Calculated properties

According to r2SCAN meta-GGA, a magnesium dopant on a tantalum site in ferroelectric LiTaO3 (remark: this charge state isn't settled) has a dNN(Mg–O) at q = -3 of 2.04 Å and a displacement of Mg from the lattice site in charge state -3 of 0.09 Å.
At the RPBE//rev-vdW-DF2 level, the CH3NCH2 adsorbate on Ir(111) (remark: the same calculation in rev-vdW-DF2 missed its lab check) shows an adsorbate binding energy (negative = attractive) of -0.85 eV and a formation energy relative to CH4(g), NH3(g) and H2(g) of 2.47 eV.
According to DFT-LDA, Hf0.5Zr0.5O2:Ga (6.25 cat%) in the monoclinic P21/c phase with compensating V_O on 1.56% of sites (εxx = εyy = -3% referred to the polar phase's (001) plane, this phase's own lowest-energy orientation, one SQS realization, Hf15Zr15Ga2O63) (remark: not checked against measurements) has a ΔE relative to the polar Pca2_1 film of -31.4 meV per formula unit.
According to CCSD(T)//ωB97X-D3(BJ), electron-impact ion-pair formation from gas-phase InF2I giving InF2⁺ and I⁻ (remark: not checked against measurements) has a thermochemical threshold Eth(0 K) of 8.66 eV.
At the RPBE//rev-vdW-DF2 level, MoCl2 on the (110) surface of molybdenum precovered with 6.2 iodine atoms per nm² (1.12 nm² of surface per periodic cell) (remark: the same calculation in rev-vdW-DF2 missed its lab check on clean surfaces) shows a formation energy relative to Mo(s), HCl(g) and H2(g) of -0.21 eV and a change in adsorbate binding energy from the clean surface (positive = weakened, negative = strengthened) of 1.98 eV.
At the ωB97X-D3(BJ) level, gaseous InMe2(NHMe) (name: dimethyl(methylamido)indium) shows a zero-point vibrational energy of 3.394 eV.
At the vdW-DF2 level, WCl6 adsorbed on bare Cu(111) (coverage 1.14 per nm², intact) shows a shortest Cl-Cu bond length between adsorbate and surface of 2.48 Å.
According to PBEsol on rescaled r²SCAN geometries, a suspended (111)-oriented film, 1.24 nm in thickness, of NiSi2 (Fm-3m, No. 225) (12 atomic planes, both surfaces ending in Si 0.78 Å above the adjacent Ni plane as cut, ordered Cl overlayer adsorbed on the upper surface at a coverage of 8 atoms nm⁻²) (remark: not checked against measurements) has an E_ads per Cl atom (vs. ½ Cl2, negative = exothermic, ZPE excluded) of -1.92 eV.